- gaseous Rh(EtCp)(C2H4), name: (ethylcyclopentadienyl)(ethylene)rhodium: PBE0-D3(BJ)//ωB97X-D3(BJ) (remark: not checked against measurements) IE_v 6.69 eV, AIE 6.40 eV, vertical electron affinity (VEA) 0.55 eV, adiabatic electron affinity EA_ad 0.96 eV, vertical photodetachment energy of the anion 1.40 eV
- gaseous ZnCl, name: zinc monochloride: CCSD(T)//ωB97X-D3(BJ) (remark: not checked against measurements) IE_v 8.97 eV, AIE 8.87 eV, vertical electron affinity (VEA) 1.94 eV, adiabatic electron affinity EA_ad 2.15 eV, vertical photodetachment energy of the anion 2.61 eV
- gaseous Te(CF3), name: (trifluoromethyl)tellurium: PBE0-D3(BJ)//ωB97X-D3(BJ) (remark: not checked against measurements) IE_v 9.37 eV, AIE 9.18 eV, vertical electron affinity (VEA) 2.45 eV, adiabatic electron affinity EA_ad 2.55 eV, vertical photodetachment energy of the anion 2.67 eV
- gaseous AlH(SiMe3), name: hydrido(trimethylsilyl)aluminium: r2SCAN-D4//ωB97X-D3(BJ) (remark: not checked against measurements) IE_v 6.89 eV, AIE 6.17 eV, vertical electron affinity (VEA) 0.79 eV, adiabatic electron affinity EA_ad 1.08 eV, vertical photodetachment energy of the anion 1.44 eV
- gaseous SnMeF2, name: difluoro(methyl)tin: r2SCAN-D4//ωB97X-D3(BJ) (remark: not checked against measurements) IE_v 9.30 eV, AIE 8.43 eV, vertical electron affinity (VEA) 2.17 eV, adiabatic electron affinity EA_ad 2.72 eV, vertical photodetachment energy of the anion 2.97 eV
- gaseous InBr3(C2H4), name: tribromo(ethylene)indium: CCSD(T)//ωB97X-D3(BJ) (remark: not checked against measurements) IE_v 10.45 eV, AIE 9.66 eV, vertical electron affinity (VEA) 0.68 eV, adiabatic electron affinity EA_ad 1.99 eV, vertical photodetachment energy of the anion 3.17 eV
- gaseous SnH3Ph, name: trihydrido(phenyl)tin: ωB97M-V//ωB97X-D3(BJ) (remark: not checked against measurements) IE_v 9.13 eV, AIE 8.83 eV
- gaseous TaCl4(NEt2), name: tetrachloro(diethylamido)tantalum: B2GP-PLYP-D3(BJ)//ωB97X-D3(BJ) (remark: not checked against measurements) IE_v 9.61 eV, vertical electron affinity (VEA) 1.53 eV, adiabatic electron affinity EA_ad 1.84 eV, vertical photodetachment energy of the anion 2.19 eV
- gaseous RhCl2Br, name: bromodichlororhodium: CCSD(T)//ωB97X-D3(BJ) (remark: not checked against measurements; a ground state's spin is unsure) IE_v 9.77 eV, AIE 9.71 eV, adiabatic electron affinity EA_ad 4.11 eV
- gaseous HfH(iPr)3, name: hydridotriisopropylhafnium: ωB97M-V//ωB97X-D3(BJ) (remark: not checked against measurements) IE_v 8.37 eV, adiabatic IE with rearrangement upon ionization 7.34 eV
- gaseous Ru(allyl)Cl(CO), name: (allyl)(carbonyl)chlororuthenium: ωB97M-V//ωB97X-D3(BJ) (remark: not checked against measurements) IE_v 8.52 eV, AIE 8.19 eV, vertical electron affinity (VEA) 0.71 eV, adiabatic electron affinity EA_ad 1.72 eV, vertical photodetachment energy of the anion 2.86 eV
- gaseous SiH(CF3), name: hydrido(trifluoromethyl)silicon: B2GP-PLYP-D3(BJ)//ωB97X-D3(BJ) (remark: not checked against measurements) IE_v 10.00 eV, AIE 9.45 eV, vertical electron affinity (VEA) 1.60 eV, vertical photodetachment energy of the anion 1.81 eV
- gaseous Si(CF3)Cl, name: chloro(trifluoromethyl)silicon: CCSD(T)//ωB97X-D3(BJ) (remark: not checked against measurements) IE_v 10.13 eV, AIE 9.63 eV, vertical electron affinity (VEA) 1.52 eV, vertical photodetachment energy of the anion 1.96 eV
- gaseous BMe2(NMe2), name: (dimethylamino)dimethylborane: PBE0-D3(BJ)//ωB97X-D3(BJ) IE_v 8.82 eV
- gaseous HfCl4(NH3), name: amminetetrachlorohafnium: PBE0-D3(BJ)//ωB97X-D3(BJ) (remark: not checked against measurements) IE_v 10.67 eV, AIE 9.84 eV, vertical electron affinity (VEA) 0.38 eV, adiabatic electron affinity EA_ad 0.74 eV, vertical photodetachment energy of the anion 1.62 eV
- gaseous SiOF(OH), name: fluoro(hydroxo)oxosilicon: B2GP-PLYP-D3(BJ)//ωB97X-D3(BJ) (remark: not checked against measurements) IE_v 11.64 eV, AIE 10.98 eV, vertical electron affinity (VEA) 0.20 eV, adiabatic electron affinity EA_ad 1.01 eV, vertical photodetachment energy of the anion 2.30 eV